Calculated properties

DFT-r2SCAN predicts that monoclinic K2ScInO4 (P2/m) has a mean distance from the Sc site to its 6 nearest neighbours of 2.163 Å.
DFT-r2SCAN gives InAlTe3 (R3c) a shear modulus (Hill average) of 19.05 GPa, a Young's modulus (Hill average) of 50.93 GPa, an elastic constant C11 of 85.23 GPa, an elastic constant C12 of 44.90 GPa, an elastic constant C13 of 31.06 GPa and an elastic constant C33 of 85.23 GPa.
DFT-PBEsol predicts that monoclinic ZrTi2Pt3GeSi2 (Cm) has a volume of 17.5 Å³/atom.
r2SCAN+SOC gives orthorhombic Mo2Pd5Ir (Amm2) (+3.38% shear strain between [100] and [001]) a density of states within about 0.2 eV of the Fermi level of 0.726 states/eV per atom, an energy relative to the unstrained cell of 3.965 meV/atom and a shear stress of 2.553 GPa.
DFT-HSE06 predicts that Fe3PtNi2 (Cmmm) has a lowest optical phonon at the zone centre (negative if imaginary) of 109.8 cm⁻¹.
LDA (VWN) gives orthorhombic TaVNi6 (Cmmm) (+1% uniaxial strain along [100]) a density of states within about 0.2 eV of the Fermi level of 0.557 states/eV per atom.
DFT-PBEsol predicts that B2 MnPd (Pm-3m) (+2.4% biaxial strain in the (001) plane, other dimensions held) (remark: not the ground state) has a density of states within about 0.2 eV of the Fermi level of 0.546 states/eV per atom, a spin polarisation near the Fermi level of -50.07 %, a largest spin moment on one atom of 4.025 μB and a mean in-plane stress, positive in tension of 5.958 GPa. In the lab, unstrained MnPd (CuAuI type, P4/mmm) shows an ordered moment of 4.4 μB (for Mn, 298 K, neutron diffraction).
DFT-HSE06 predicts that orthorhombic TiTaGe2 (Pmmm) has a density of states within about 0.2 eV of the Fermi level of 0.414 states/eV per atom and a mean Fermi velocity of 6.260 10⁵ m/s.
DFT-r2SCAN gives MgSiO3 post-perovskite (Cmcm) a lowest optical phonon at the zone centre (negative if imaginary) of 206.8 cm⁻¹.
DFT-HSE06 gives La3YO6 (Cm) an energy of mixing from Y2O3 and La2O3 in the C2/m structure of 20.06 meV/atom.
DFT-PBEsol gives rock-salt HfN (Fm-3m) (+2% biaxial strain in the (111) plane) a resistivity times mean free path, ρλ (in the basal plane) of 6.792 10⁻¹⁶ Ω m², a resistivity times mean free path, ρλ (along c) of 6.908 10⁻¹⁶ Ω m², an energy relative to the unstrained cell of 13.38 meV/atom and a mean in-plane stress, positive in tension of 9.162 GPa.
PBEsol+DMFT gives orthorhombic PdCuS2 (Pmna) (on the lattice of PtCuS2) a largest lasting moment of a d shell in the paramagnet of 0.033 μB, a largest instantaneous moment of a d shell of 0.843 μB and a mass enhancement of the quasiparticles of 1.035.
DFT-HSE06 gives tetragonal CdSnSb2 (I-42d) (+1.2% biaxial strain in the (100) plane) a volume of 35.2 Å³/atom.
PET-MAD-S 1.6 (machine-learned potential) gives ZrMoIr6 (P4/mmm) a volume of 14.9 Å³/atom.
DFT-r2SCAN gives double perovskite LiLa2NbO6 (+1.5% shear strain between [001] and [010]) a lowest optical phonon at the zone centre (negative if imaginary) of 69.13 cm⁻¹.
DFT-PBEsol predicts that monoclinic KNaYScSe4 (P2/m) (remark: doubtful) has a mean electron effective mass of 0.61 m_e.
DFT-r2SCAN gives trigonal InGeSbI6 (P312) a mean electron effective mass of 0.42 m_e.
WC gives rhombohedral zirconium carbosulfide (R3m) (remark: doubtful: the average over energy may be far from the value at the Fermi level itself, and can even change the other way) a density of states within about 0.2 eV of the Fermi level of 0.119 states/eV per atom.
DFT-r2SCAN gives trigonal SrCa2As2 (P-3m1) a mean electron effective mass of 0.71 m_e.
DFT (LDA) predicts that tetragonal YGaN2 (P-4m2) (-0.5% uniaxial strain along [100]) has an energy relative to the unstrained cell of 0.202 meV/atom and a uniaxial stress, positive in tension of -0.754 GPa.
MACE-MPA-0 (machine-learned potential) predicts that AgLiAl2Se4 (I-4) has a volume of 24.6 Å³/atom.
vdW-DF-cx gives tetragonal MgZn2S3 (I-4m2) a volume of 21.1 Å³/atom.
DFT-PBEsol gives monoclinic NbZn (P2_1/m) (on the lattice of MoZn) a density of states within about 0.2 eV of the Fermi level of 0.622 states/eV per atom, a Drude plasma energy (mean over directions) of 4.884 eV and a resistivity times mean free path, ρλ (mean over directions) of 10.42 10⁻¹⁶ Ω m².
CHGNet 0.3.0 (machine-learned potential) gives orthorhombic Nb3CuAu2Zn6 (Cmmm) (-3.6% uniaxial strain along [010], other dimensions held) a lowest optical phonon at the zone centre (negative if imaginary) of 42.68 cm⁻¹.
AM05 predicts that Ge5C (P21) has a density of states within about 0.4 eV of the Fermi level of 0.291 states/eV per atom.
DFT (LDA) predicts that orthorhombic Ra3SrS4 (Cmmm) has a volume of 31.9 Å³/atom.
DFT-r2SCAN predicts that ZrTaAg (P4/nmm) has a resistivity from phonons at 300 K (in the basal plane) of 27.67 μΩ cm, a resistivity from phonons at 300 K (along c) of 40.75 μΩ cm, an electron-phonon coupling constant λ of 0.636 and an electrons' mean free path at 300 K of 3.930 nm.
PBEsol+SOC predicts that tetragonal InSbS2 (P4/mmm) has a calculated band gap of 0.00 eV.
Stillinger-Weber (force field) predicts that orthorhombic CdZnHg2STe3 (Amm2) has a volume of 30.0 Å³/atom.
DFT-PBEsol predicts that cubic VRhGe (F-43m) has a bulk modulus of 188 GPa.
BLYP gives rhombohedral Na3AuTe2 (R-3c) a mean electron effective mass of 0.28 m_e.
DFT-PBEsol gives tetragonal magnesium acetylide (P4_2/mnm) (-0.5% biaxial strain in the (001) plane) (remark: without LO-TO splitting) a highest zone-center phonon frequency of 1941 cm-1.